{"compound": "AlIn4N2Sb3", "space_group": "Imm2", "method": "LAK", "remark": "doubtful: it includes the strain energy of another functional's geometry", "ΔEf [eV/atom]": 0.02}